Simulation summary

Co (space group Fm-3m, No. 225), isolated [100] nanowire with a diameter of 0.48 nm, made, 6 atoms per repeat | r2SCAN on rescaled PBEsol geometries (remark: this method missed its lab check on elements' work functions) | work function 3.83 eV
Y-doped wurtzite AlN with Y on 33.3% of cation sites, stress-free, one quasi-random Al32Y16N48 cell, uniform polarization reversal through the layered hexagonal structure | HSE06 on r2SCAN+rVV10 geometries | computed band gap (at the transition state) 2.5 eV
gas-phase reaction CH3CH2SH + Si(NH2)(OSiH3)3 → NH3 + Si(OSiH3)3(SCH2CH3), second reactant: a molecular model of an amino group on oxide; surface modeled: silicon oxynitride | transition-state theory with Eckart tunneling on ωB97M-V//ωB97X-D3(BJ) (remark: not checked against measurements) | log10 of the reaction probability per collision (100 °C, high-pressure limit) -22.3 | log10 of the reaction probability per collision (200 °C, high-pressure limit) -19.3 | log10 of the reaction probability per collision (300 °C, high-pressure limit) -17.3 | log10 of the reaction probability per collision (400 °C, high-pressure limit) -15.9
4H-SiC (space group P63mc, No. 186), substitutional Cr impurity at the Si site, 4H polytype, hexagonal (h) Si site, neutral, 2 unpaired electrons | r2SCAN + T-matrix (remark: not checked against measurements; leaves out scattering by the defect's spin or reorientation) | resonant phonon-scattering frequency 6.6 THz
methylated amorphous SiO2 with 2.8 × 10¹⁴ Si-CH3/cm² and 1.4 × 10¹⁴ OH/cm² (SiOCH model), tetrakis(dimethylamido)hafnium adsorbed on a full inhibitor layer of (dimethylamino)trimethylsilane (bound by SiMe3(NMe2) + H* → SiC3H9* + C2H7N; 0.7 per nm²), 1.45 nm² cell | transition-state theory on r2SCAN+rVV10 (remark: not checked against measurements; one patch of a glass that a learned potential made; the slab may have a lower form; with estimated vibrations) | Arrhenius activation energy of molecular desorption (250 °C) 0.75 eV | log10 of the prefactor of molecular desorption in s⁻¹ (250 °C) 19.1 | log10 of the rate constant of molecular desorption in s⁻¹ (150 °C) 10.2 | log10 of the rate constant of molecular desorption in s⁻¹ (250 °C) 11.9 | log10 of the rate constant of molecular desorption in s⁻¹ (350 °C) 13.0
F dopant at the O site of amorphous In-Ga-O with cation ratio In:Ga = 1:5, at an O site originally bonded to Ga at 1.85 Å, Ga at 1.86 Å, In at 2.18 Å | HSE06 (relaxed in HSE06) (remark: a learned potential made the glass; not checked against measurements; one site in one model) | transition level below conduction band (+1/-1) -0.34 eV
amorphous InGaZnO4 with a low mass density of 5.53 g cm⁻³, O atom (bonded to 4 In; 3.71 Å from the defect) at an O vacancy (charge +2; the missing O was bonded to 2 In and 1 Zn; nearest metals In at 2.2 Å, In at 2.4 Å, Zn at 2.6 Å, Zn at 3.7 Å and Zn at 3.7 Å) | r²SCAN (remark: such values missed their lab check; a learned potential made the glass) | quadrupole coupling C_Q of ¹⁷O 2.65 MHz | field-gradient asymmetry η 0.53
180° ferroelectric domain wall lying in the (10-10) plane of wurtzite BeO, the zigzag inversion boundary IDB*, at +4% biaxial strain across the polar axis | HSE06 on r2SCAN+rVV10 geometries (remark: not checked against measurements) | wall energy 174.4 mJ/m² | barrier for the whole wall to move one step 424.4 mJ/m²
yttrium–silver neutral-atom pair in isolation, lowest electronic state found | scalar-relativistic r2SCAN | energy of the next electron configuration found above the lowest (0.3 Å apart) 0.67 eV | energy of the next electron configuration found above the lowest (0.35 Å apart) 0.02 eV | energy of the next electron configuration found above the lowest (0.4 Å apart) 0.77 eV | energy of the next electron configuration found above the lowest (0.45 Å apart) 0.18 eV | energy of the next electron configuration found above the lowest (0.5 Å apart) 0.21 eV | energy of the next electron configuration found above the lowest (0.6 Å apart) 0.47 eV
scission of surface-bound CH3N(CH2)CH2CHN(CH2)CH3 into surface-bound CH3NCH2CHN(CH2)CH3 and CH2 on the Co/Si termination of CoSi(100) | RPBE//rev-vdW-DF2 (remark: not checked against measurements) | reaction energy (each species adsorbed separately) -0.34 eV
the aqueous cleavage of the Ge-O bond of Ge(OH)3-OGeH3 (a cluster model of GeO2) by H2O2 (keeping its O-O bond), 3 further explicit waters, etchant at 1 mol/L, associative path | ωB97M-V/C-PCM//B3LYP-D4 (remark: this method missed its lab check; the change with temperature is unreliable) | log10 of the Eyring rate per bond in s⁻¹ (80 °C, 1 mol/L of etchant) 3.3
bare wurtzite ZnO(10-10), ordered monolayer of the thiol C18H38S (R-SH → RS* + H*, R = octadecyl, H* on a surface anion), 2.98 molecules per nm², 1 per cell | rev-vdW-DF2 (remark: this kind of calculation missed its lab check; such tilts were far too large) | tilt of the tails from the surface normal 60 degrees
Au (space group Fm-3m), in tension along [110], other stresses relaxed | RPBE (remark: the same calculation in r2SCAN missed its lab check; so low a stress is rough, and there may be a later peak) | ideal tensile strength (first peak of the true stress) 0.91 GPa
vertical stack of 4 WS2 monolayers in the order AbA/CaC/AcA/CbC, sites lettered from the bottom, anions in capitals | DFT-LDA (remark: not checked against measurements) | spacing between the facing atomic planes of layers 1 and 2 (from the bottom) 2.939 Å | spacing between the facing atomic planes of layers 2 and 3 (from the bottom) 2.948 Å | spacing between the facing atomic planes of layers 3 and 4 (from the bottom) 2.939 Å
yttrium substituting for aluminum at the 180-degree domain wall on (10-10) in wurtzite AlN, the zigzag inversion boundary IDB*, at -2% biaxial strain across the polar axis, charge 0, one defect per 92 Å² of wall | r2SCAN on r2SCAN+rVV10 geometries (remark: not checked against measurements) | binding energy to the wall (positive if they attract) 0.050 eV | size of its energy difference between the two domains 0.000 eV
NbVP (space group Pnma), r2SCAN structure, axes b < a < c | r²SCAN | ballistic conductance per area (across the (001) plane) 0.576 ×10¹⁵ S/m² | ballistic conductance per area (across the (100) plane) 0.731 ×10¹⁵ S/m² | ballistic conductance per area (across the (010) plane) 0.619 ×10¹⁵ S/m² | ballistic conductance per area (across the (110) plane) 0.649 ×10¹⁵ S/m² | ballistic conductance per area (across the (101) plane) 0.672 ×10¹⁵ S/m² | ballistic conductance per area (across the (011) plane) 0.613 ×10¹⁵ S/m²
unsupported (001) nanosheet comprising 6 cationic layers of orthorhombic Pca21-ZrO2, polar axis c, with 1 × (NH2⁻ added on the positive face and H⁺ added on the negative face) per 27 Å² cell | r2SCAN+rVV10 (remark: not checked against measurements) | mean bond length of NH2 bound to 2 cations (at the polarization's positive face) 2.36 Å | mean Bader charge of NH2 bound to 2 cations (at the polarization's positive face) -0.66 e | mean bond length of O bound to 2 cations (at the polarization's positive face) 1.99 Å | mean Bader charge of O bound to 2 cations (at the polarization's positive face) -1.29 e | mean bond length of O bound to 4 cations (at the polarization's positive face) 2.20 Å | mean Bader charge of O bound to 4 cations (at the polarization's positive face) -1.36 e
Pt(111)/a-HfO2/Pt(111), model's only Hf atom bonded to four O and one Pt in the amorphous HfO2 in a stack | PBEsol on r2SCAN geometries (remark: atoms' shifts narrowly missed their lab check; one small model of the interface; the stack has a lower, rebuilt form; the shift's zero is unsure by a few tenths of an eV; the frozen core made Hf's shifts 21% too large in test molecules) | initial-state Hf 4f binding-energy shift (relative to the mean line 3 to 5.5 Å from the metal in the amorphous HfO2) -0.09 eV
bare Ru(0001) surface relative to amorphous HfO2 with 6.7 OH nm⁻², initial uptake of tetrakis(dimethylamido)hafnium after the inhibitor hexamethyldisilazane (100 Pa; a layer with a one-molecule gap in each cell wherever it stays), precursor at 10 Pa | transition-state theory on optB88-vdW//r2SCAN+rVV10 (no better than guessing on published processes) (remark: r2SCAN+rVV10 missed its lab check on sticking probabilities; first steps on ideal surfaces, not a film's selectivity; one patch of a glass that a learned potential made; this approach missed its lab check on selectivity) | log10 of the uptake rate on Ru(0001) over that on HfO2 (150 °C) 0.0 | log10 of the uptake rate on Ru(0001) over that on HfO2 (250 °C) 0.1
loss of H⁺ and H2O from [Cd(HO2)(H2O)5]⁺ to give [Cd(H2O2)(OH)2(H2O)2] in water, ligand, in any protonation state: peroxide | PBE0-D3(BJ)/SMD//B3LYP-D4 with no outer waters and a literature proton hydration energy (remark: the same calculation in ωB97M-V/SMD missed its lab check; the method's mean absolute error on like measurements is 4.1 log units; a structure keeps a stray imaginary mode) | pKa at 25 °C 10.9
O vacancy with added N near the interface of orthorhombic Hf0.5Zr0.5O2(100) on amorphous SiO2, 0.7 Å into the orthorhombic Hf0.5Zr0.5O2 from interface 1 | HISS (remark: one site in one model; includes a wider rearrangement of the stack; its depth differs with its charge; not checked against measurements) | binding energy (positive if bound) relative to a free N atom (Fermi level at the VBM of orthorhombic Hf0.5Zr0.5O2) 7.54 eV
O in-diffusion at Al-terminated Al3Ti(110), 1.4 O atoms/nm², from its most stable site up to 2.15 Å deep to that 2.15 to 5 Å deep | r2SCAN+rVV10 + harmonic transition-state theory on rescaled rev-vdW-DF2 geometries and vibrations (remark: not checked against measurements) | log10 of the rate constant in s⁻¹ (200 °C) 7.5 | log10 of the rate constant in s⁻¹ (300 °C) 8.4 | log10 of the rate constant in s⁻¹ (400 °C) 9.1
Si(CF3) + Cl⁺ + 2e⁻ channel in the electron ionization of gas-phase Si(CF3)Cl | PBE0-D3(BJ)//ωB97X-D3(BJ) (remark: not checked against measurements) | thermochemical threshold energy at 0 K 17.41 eV
MoSi2 (space group I4/mmm), Ga on Si's site | r²SCAN | relaxation volume (225-site supercell) 2.6 Å³ | distance from the defect atom to the nearest Si atom 2.59 Å | Bader charge of the Ga defect atom 0.14 e
Cl segregant at the N-terminated Cu(111)/TiN(111) coincidence interface, one solute atom per 0.66 nm², matched at 4:3 surface cells, rotated by 30°, TiN strained by -2.4% and -2.4% | GGA-PBEsol (remark: not checked against measurements; an idealized interface, with no sites tried inside the TiN) | segregation energy from a substitutional site in bulk Cu (negative if bound) (most stable site) -0.30 eV
clean Si(001)-2×1, with its top layer of Ge, reaction Si2H6(g) → SiH3* + SiH3* (dissociative adsorption; the two halves go to neighbouring atoms of two dimers in one row) at whichever two nearby dimer atoms give the lowest path (bare Ge and bare Ge), 2.36 nm² cell | r2SCAN+rVV10 (remark: this method missed its lab check on barriers; a lower path may exist) | activation barrier (from the adsorbed state) 0.88 eV | transition-state energy (relative to the separated reactants) 0.32 eV | reverse barrier 2.09 eV | overall barrier (largest rise from any state to a later one) 0.88 eV
the gas-phase dissociation PBr2 → PBr + Br | CCSD(T)//ωB97X-D3(BJ) (remark: not checked against measurements) | bond dissociation energy at 0 K 2.57 eV
vacuum-separated Hf0.5Zr0.5O2 (011) slab containing 7 cation planes and constructed from the nonpolar orthorhombic structure (space group Pbcn), indexed on a 4.9 × 5.7 × 5.2 Å cell, Hf and Zr in alternate planes, bare | r2SCAN+rVV10 (remark: not checked against measurements; the k-mesh can miss a band edge) | ionisation energy (face with the higher vacuum level) 7.41 eV | ionisation energy (face with the lower vacuum level) 7.16 eV | electron affinity (face with the higher vacuum level) 2.91 eV | electron affinity (face with the lower vacuum level) 2.66 eV | computed band gap (counting any surface states) 4.5 eV
Cu(111) (clean surface), reaction [CH2O3S]H* + RuO4 → [CH2O3S]ORuO2(OH)* at a full inhibitor layer of methanesulfonic acid (bound by MeSO3H → CH3SO3* + ½ H2; 5.4 per nm²), 1.48 nm² cell, gas at 10 Pa | transition-state theory on optB88-vdW//r2SCAN+rVV10 (remark: not checked against measurements; an unconfirmed saddle; the adsorbed precursor is ionized, so this holds only at about one per cell; the reference layer relaxed to a lower form; with estimated vibrations) | log10 of the net rate per site in s⁻¹, ignoring competing reactions (150 °C) -9.8 | log10 of the net rate per site in s⁻¹, ignoring competing reactions (250 °C) -7.9 | log10 of the net rate per site in s⁻¹, ignoring competing reactions (350 °C) -6.6
interstitial F in amorphous In-Ga-O with an In/Ga atomic ratio of 1/1, at a site where it rests at charge -1 as a fluoride ion, with F bonded to In at 2.22 Å, In at 2.35 Å, In at 2.53 Å, Fermi level at the conduction band minimum, against ½F2 | r²SCAN (remark: a learned potential made the glass; not checked against measurements; one site in one model) | formation energy (charge -1) -2.79 eV
YMoC2 (space group Pnma, No. 62), r2SCAN structure, axes b < a < c | HSE06 + Boltzmann transport with a constant mean free path (remark: the same calculation in r2SCAN missed its lab check; the mean Hall coefficient's sign depends on the scattering that is assumed) | ordinary weak-field Hall coefficient at 295 K (negative if electron-like) (field along a) 2.70 ×10⁻¹⁰ m³/C | ordinary weak-field Hall coefficient at 295 K (negative if electron-like) (field along b) -6.11 ×10⁻¹⁰ m³/C | ordinary weak-field Hall coefficient at 295 K (negative if electron-like) (field along c) 4.79 ×10⁻¹⁰ m³/C | ordinary weak-field Hall coefficient at 295 K (negative if electron-like) (averaged over directions) 0.461 ×10⁻¹⁰ m³/C
silicon-rich amorphous SiN:H network in which H makes up 13% of the atoms (Si52N56H16 cell), reaction Si-H + H2O → Si-OH + H2 of one molecule with one Si-H bond, lowest found in a search over such bonds | rev-vdW-DF2 on r2SCAN+rVV10 geometries (remark: the same calculation in r2SCAN+rVV10 missed its lab check on reaction energies; the glass is a bond-switching model) | reaction energy (from the free gas and the empty glass, with the by-product removed to the gas, negative if favourable) -1.27 eV